Formula  Symmetry  System  Theory  Result
rhombohedral Sc<sub>2</sub>YGaN<sub>4</sub>  R3m, No. 160  -  DFT-r2SCAN  lowest zone-centre optic mode frequency (negative when imaginary) 88.16 1/cm; average high-frequency dielectric constant 8.838; directionally averaged long-wavelength refractive index 2.973
monoclinic Sc<sub>2</sub>AlGaN<sub>4</sub>  C2/m, No. 12  -1.2% isotropic strain within the (001) plane  DFT-r2SCAN  lowest zone-centre optic mode frequency (negative when imaginary) 160.6 1/cm; average high-frequency dielectric constant 7.511; directionally averaged long-wavelength refractive index 2.741
rhombohedral MgZn<sub>6</sub>Se<sub>5</sub>Te<sub>2</sub>  R3m, No. 160  -  MACE-MPA-0 (machine-learned potential)  lowest zone-centre optic mode frequency (negative when imaginary) 22.11 1/cm
tetragonal B<sub>2</sub>AsN  P-4m2, No. 115  +1% isotropic strain within the (001) plane  DFT-PBEsol  lowest zone-centre optic mode frequency (negative when imaginary) 305.0 1/cm
tetragonal Rb<sub>2</sub>InH<sub>5</sub>  I4mm, No. 107  -  DFT-r2SCAN  lowest zone-centre optic mode frequency (negative when imaginary) -225.5 1/cm; average high-frequency dielectric constant 2.802; directionally averaged long-wavelength refractive index 1.674
trigonal K<sub>3</sub>ClBr<sub>2</sub>  P-3m1, No. 164  -  DFT-r2SCAN  lowest zone-centre optic mode frequency (negative when imaginary) 58.76 1/cm
monoclinic Mg<sub>2</sub>CdSc<sub>6</sub>In<sub>3</sub>  C2/m, No. 12  +1.2% isotropic strain within the (100) plane  DFT-PBEsol  lowest zone-centre optic mode frequency (negative when imaginary) 49.04 1/cm
cubic HfPtSi  F-43m, No. 216  -  DFT-r2SCAN  lowest zone-centre optic mode frequency (negative when imaginary) 183.5 1/cm